Task: estimate the r2SCAN ΔSCF result for the hydrogen-carbon pair (H_i–C_As) in CuAu-type In0.5Ga0.5As (In and Ga in alternate (001) planes (the real alloy is mostly random), charge 0, atom: As with 2 Ga at 2.41 to 2.51 Å and 2 In at 2.65 to 2.66 Å, 3.4 Å from the defect) (remark: such values missed their lab check; one k-point can split like atoms by about 0.3 eV).
Answer: ΔBE(As 3d) vs. defect-free bulk 0.21 eV, initial-state component of the arsenic 3d XPS chemical shift, referenced to the defect-free host 0.22 eV and final-state relaxation contribution to the As 3d BE shift from the perfect-lattice value -0.01 eV

Q: What does PBEsol ΔSCF on r2SCAN geometries give for the vacancy-silicon pair (VAs–SiAs) in zinc-blende gallium(III) arsenide [F-43m, #216] (charge 0, atom: As with 4 Ga at 2.40 to 2.48 Å, 4.1 Å from the defect) (remark: such values missed their lab check; one k-point can split like atoms by about 0.3 eV)?
A: The ΔBE(As 3d) vs. defect-free bulk is 0.16 eV.

Q: What does PBEsol ΔSCF on HSE06 geometries give for an As atom (bonded to 2 Ga at 2.49 Å and 2 In at 2.62 Å; 9.1 Å into the In0.5Ga0.5As from the interface) in a stack of Al2O3 on In0.5Ga0.5As(110) (remark: atoms' shifts narrowly missed their lab check; one small model of the interface; the alloy is an ordered stand-in)?
A: The As 3d CLS vs. mean BE inside In0.5Ga0.5As is 0.01 eV, the ΔE_B(As 3d, initial state) relative to the In0.5Ga0.5As interior mean is 0.01 eV and the ΔBE(As 3d) from final-state screening (vs. In0.5Ga0.5As interior average) is 0.00 eV.